Relaxed structures from a DFT study of Al(CH3)3 adsorbed on Al/Ni-terminated NiAl(110) precovered with 1.2 dmap per nm²

They can include metastable forms and reference structures, such as a clean host or a free molecule. Learned potentials proposed many of the starting structures, and made any amorphous part.

A slab (Al57C13H33N2Ni56O2), relaxed in rev-vdW-DF2 with the first 56 atoms held:
163
Lattice="14.112 0 0 -4.704 11.6418 0 0 0 30" pbc="T T F"
Ni 0 0 6
Ni 7.056 0 6
Al 4.704 0.832 6
Al 11.76 0.832 6
Ni 2.352 1.663 6
Ni 9.408 1.663 6
Al 0 2.495 6
Al 7.056 2.495 6
Ni 4.704 3.326 6
Ni 11.76 3.326 6
Al 2.352 4.158 6
Al 9.408 4.158 6
Ni 0 4.989 6
Ni 7.056 4.989 6
Al -2.352 5.821 6
Al 4.704 5.821 6
Ni 2.352 6.652 6
Ni 9.408 6.652 6
Al 0 7.484 6
Al 7.056 7.484 6
Ni -2.352 8.316 6
Ni 4.704 8.316 6
Al 2.352 9.147 6
Al 9.408 9.147 6
Ni 0 9.979 6
Ni 7.056 9.979 6
Al -2.352 10.81 6
Al 4.704 10.81 6
Ni 3.528 0 8.037
Ni 10.584 0 8.037
Al 1.176 0.832 8.037
Al 8.232 0.832 8.037
Ni 5.88 1.663 8.037
Ni 12.936 1.663 8.037
Al 3.528 2.495 8.037
Al 10.584 2.495 8.037
Ni 1.176 3.326 8.037
Ni 8.232 3.326 8.037
Al -1.176 4.158 8.037
Al 5.88 4.158 8.037
Ni 3.528 4.989 8.037
Ni 10.584 4.989 8.037
Al 1.176 5.821 8.037
Al 8.232 5.821 8.037
Ni -1.176 6.652 8.037
Ni 5.88 6.652 8.037
Al 3.528 7.484 8.037
Al 10.584 7.484 8.037
Ni 1.176 8.316 8.037
Ni 8.232 8.316 8.037
Al -1.176 9.147 8.037
Al 5.88 9.147 8.037
Ni -3.528 9.979 8.037
Ni 3.528 9.979 8.037
Al 1.176 10.81 8.037
Al 8.232 10.81 8.037
Ni 7.058 0.012 10.022
Ni 2.348 1.663 10.031
Ni 11.755 3.318 10.015
Al -2.351 5.824 10.041
Al 4.701 5.828 10.037
Ni 9.408 6.646 10.026
Ni 4.706 8.333 10.019
Ni 7.058 9.974 10.042
Ni 9.399 11.629 10.041
Al 4.709 0.837 10.056
Al 11.754 0.825 10.068
Ni 9.401 1.668 10.051
Al -0.006 2.483 10.058
Al 7.057 2.502 10.075
Ni 4.727 3.345 10.057
Al 2.365 4.143 10.057
Al 9.39 4.158 10.079
Ni 0.013 5.004 10.105
Ni 2.327 6.655 10.085
Al -0.002 7.485 10.088
Al 7.056 7.485 10.061
Ni -2.33 8.323 10.1
Al 9.409 9.136 10.06
Al 2.362 9.166 10.055
Ni -0.017 9.964 10.089
Al -2.355 10.812 10.064
Al 4.707 10.82 10.071
Ni 7.036 4.975 10.15
Ni 5.841 6.646 11.939
Ni 3.527 0.013 11.977
Ni 12.944 1.625 11.995
Ni 5.88 1.714 11.992
Ni 8.257 3.223 12.013
Ni 1.167 3.294 11.983
Ni 3.589 5.001 11.978
Ni 10.621 4.984 11.952
Ni -1.284 6.647 11.993
Ni 8.218 8.332 11.999
Ni 1.224 8.426 11.971
Ni -3.539 9.98 11.977
Ni 3.551 9.986 12.002
Ni 5.883 11.625 12.005
Al 3.518 2.496 12.124
Al -1.196 4.094 12.139
Al 1.196 10.866 12.133
Al 1.184 0.817 12.183
Al 8.227 0.8 12.202
Al 10.614 2.466 12.154
Al 1.277 5.715 12.188
Al 8.247 5.883 12.178
Al 3.565 7.503 12.154
Al 10.541 7.476 12.17
Al 5.882 9.134 12.195
Al 8.227 10.802 12.194
Al -1.205 9.207 12.389
Al 5.839 4.158 12.671
O 0.407 6.809 13.379
O 7.597 4.703 13.517
N -1.076 9.046 14.678
C 0.323 6.904 14.805
H -1.808 7.083 14.786
H -3.194 8.974 14.845
H 0.987 9.563 14.798
H -2.495 10.609 14.827
H 4.875 1.965 14.928
H 3.523 3.131 14.904
N 5.448 3.998 14.922
C 7.82 4.678 14.95
H 9.97 4.932 14.857
H -0.152 10.927 14.874
H 9.436 3.235 14.956
H 3.919 5.44 14.968
H 5.547 6.124 15.032
H -0.578 4.952 15.14
H 1.219 7.457 15.148
H 7.055 2.691 15.202
H 1.2 4.951 15.159
C -0.948 7.653 15.183
C -2.353 9.586 15.202
C 0.019 9.891 15.201
C 4.519 2.927 15.324
C 9.231 4.256 15.314
H 7.639 5.706 15.313
C 4.922 5.296 15.393
C 6.78 3.718 15.498
C 0.309 5.524 15.455
H -1.027 7.675 16.289
H -2.335 9.584 16.308
H 0.038 9.851 16.307
H 4.444 2.876 16.427
H 9.355 4.285 16.408
H 4.873 5.313 16.499
H 6.745 3.772 16.605
H 0.299 5.616 16.553
H 9.227 8.29 17.116
H 10.355 6.957 17.398
H 8.596 6.683 17.461
C 9.398 7.389 17.732
Al 9.361 7.852 19.644
H 6.811 8.184 19.93
H -2.571 9.145 20.085
H -2.354 7.445 20.49
C 7.637 7.869 20.587
C -3.068 8.283 20.563
H 7.384 6.852 20.937
H 7.633 8.517 21.477
H -3.192 8.523 21.629

A slab (Al56C10H24N2Ni56O2), relaxed in rev-vdW-DF2 with the first 56 atoms held:
150
Lattice="14.112 0 0 -4.704 11.6418 0 0 0 27.5" pbc="T T F"
Ni 0 0 6
Ni 7.056 0 6
Al 4.704 0.832 6
Al 11.76 0.832 6
Ni 2.352 1.663 6
Ni 9.408 1.663 6
Al 0 2.495 6
Al 7.056 2.495 6
Ni 4.704 3.326 6
Ni 11.76 3.326 6
Al 2.352 4.158 6
Al 9.408 4.158 6
Ni 0 4.989 6
Ni 7.056 4.989 6
Al -2.352 5.821 6
Al 4.704 5.821 6
Ni 2.352 6.652 6
Ni 9.408 6.652 6
Al 0 7.484 6
Al 7.056 7.484 6
Ni -2.352 8.316 6
Ni 4.704 8.316 6
Al 2.352 9.147 6
Al 9.408 9.147 6
Ni 0 9.979 6
Ni 7.056 9.979 6
Al -2.352 10.81 6
Al 4.704 10.81 6
Ni 3.528 0 8.037
Ni 10.584 0 8.037
Al 1.176 0.832 8.037
Al 8.232 0.832 8.037
Ni 5.88 1.663 8.037
Ni 12.936 1.663 8.037
Al 3.528 2.495 8.037
Al 10.584 2.495 8.037
Ni 1.176 3.326 8.037
Ni 8.232 3.326 8.037
Al -1.176 4.158 8.037
Al 5.88 4.158 8.037
Ni 3.528 4.989 8.037
Ni 10.584 4.989 8.037
Al 1.176 5.821 8.037
Al 8.232 5.821 8.037
Ni -1.176 6.652 8.037
Ni 5.88 6.652 8.037
Al 3.528 7.484 8.037
Al 10.584 7.484 8.037
Ni 1.176 8.316 8.037
Ni 8.232 8.316 8.037
Al -1.176 9.147 8.037
Al 5.88 9.147 8.037
Ni -3.528 9.979 8.037
Ni 3.528 9.979 8.037
Al 1.176 10.81 8.037
Al 8.232 10.81 8.037
Ni 2.359 1.668 10.042
Ni 9.388 1.677 10.023
Al 0.011 2.5 10.046
Al 7.031 2.483 10.045
Ni 7.039 4.98 10.02
Ni 2.352 6.652 10.017
Ni -2.336 8.326 10.02
Al -2.327 10.822 10.045
Al 4.693 10.806 10.046
Ni -4.684 11.628 10.023
Ni 2.345 11.638 10.042
Al 4.704 0.832 10.071
Al 11.76 0.832 10.063
Ni 4.696 3.328 10.055
Ni 11.78 3.338 10.139
Al 2.349 4.159 10.06
Al 9.418 4.161 10.088
Ni -0.017 4.979 10.058
Al -2.35 5.821 10.074
Al 4.7 5.821 10.064
Ni 9.407 6.654 10.069
Al 0.004 7.484 10.063
Al 7.053 7.485 10.075
Ni 4.721 8.326 10.059
Al 2.354 9.146 10.059
Al 9.398 9.144 10.088
Ni 0.008 9.977 10.054
Ni 7.035 9.968 10.138
Ni 13.004 1.682 11.944
Ni 8.159 3.287 11.946
Ni -3.455 10.018 11.946
Ni 5.813 11.624 11.943
Ni 5.865 1.666 12
Ni 1.165 3.319 11.985
Ni 3.519 4.977 11.993
Ni 10.568 5.096 12.011
Ni -1.153 6.619 11.988
Ni 5.856 6.686 11.989
Ni 8.251 8.208 12.012
Ni 1.185 8.328 11.993
Ni 3.536 9.987 11.983
Ni -1.162 11.64 12
Al 1.195 5.829 12.119
Al 3.509 7.476 12.12
Al 1.195 0.833 12.196
Al 8.213 0.83 12.195
Al 10.562 2.421 12.156
Al 3.519 2.491 12.201
Al 5.862 4.176 12.199
Al 8.181 5.786 12.154
Al 10.636 7.518 12.154
Al -1.158 9.13 12.199
Al 1.184 10.815 12.201
Al 8.252 10.885 12.156
Al -1.115 4.167 12.64
Al 5.817 9.141 12.637
O 11.232 3.598 13.491
O 7.589 9.697 13.487
H 8.881 3.307 14.858
C 11.028 3.612 14.925
N -0.725 4.337 14.891
H 1.182 5.245 14.87
H -0.194 6.385 14.913
H 4.868 6.944 14.918
H 3.507 8.102 14.869
N 5.426 8.985 14.889
C 7.793 9.68 14.921
H 9.943 9.96 14.854
H -0.767 2.209 14.988
H 0.844 2.936 14.961
H 9.377 5.012 14.962
H 9.427 8.261 14.958
H 3.874 10.405 14.961
H 5.495 11.111 14.977
H 11.755 5.612 15.166
H 7.041 7.689 15.163
H 11.24 2.586 15.282
C 9.612 3.994 15.311
C 0.184 5.426 15.296
C 4.502 7.909 15.297
C 9.205 9.282 15.307
H 7.593 10.708 15.278
C -0.17 3.051 15.366
C 4.889 10.279 15.362
C 12.052 4.592 15.468
C 6.758 8.712 15.464
H 9.502 3.953 16.407
H 0.266 5.465 16.399
H 4.419 7.875 16.4
H 9.315 9.321 16.403
H -0.14 3.031 16.473
H 4.865 10.304 16.468
H 12.089 4.545 16.574
H 6.722 8.759 16.571
